First-principles data

Crystal  Symmetry  System  Functional  Atomic volume [Å3/atom]
CaSnZr2O6  P4/mmm  at 4 GPa  PBEsol  13.6